Computed values

Q: What does r2SCAN meta-GGA give for ScPt₅As (scandium platinum arsenide) in P4/mmm, tetragonal?
A: The DOS near E_F (about ±0.2 eV) is 0.206 states/eV per atom, the G_VRH is 76.74 GPa, the polycrystalline Young's modulus (Hill) is 204.9 GPa, the c11 is 296.3 GPa, the c12 is 172.6 GPa and the c13 is 159.1 GPa.

Q: What does PBEsol+SOC give for MgFe3O4 in Pm-3m (spins up-up-down)?
A: The magnetic moment is 0.50 μB/atom.

Task: estimate the LDA (VWN) result for AgCdF₃ (silver cadmium fluoride) in Pm-3m, cubic (remark: doubtful).
Answer: orientationally averaged effective hole mass (harmonic average) 0.920 m0

Task: estimate the PET-MAD-S 1.6 (machine-learned potential) result for the Sc-Zn-Bi compound ScZnBi in I4/mmm, tetragonal.
Answer: min. optical phonon freq. at Γ (imag. as negative) 65.65 cm^-1

Q: What does optPBE-vdW give for Hg₂MgSTe₂ in I-4m2, tetragonal?
A: The min. optical phonon freq. at Γ (imag. as negative) is 17.22 cm^-1.

Task: estimate the PBEsol+D3(BJ) result for COSe in R3m, rhombohedral.
Answer: bulk modulus B_0 11 GPa

Task: estimate the DFT-LDA result for KHCl₂ in I4/mcm, tetragonal.
Answer: Debye temperature from elastic constants 278.2 K

Task: estimate the HSE06 hybrid DFT result for Ti₄CoSe₈ (titanium cobalt selenide) in C2/m, monoclinic.
Answer: magnetic moment 0.08 μB/atom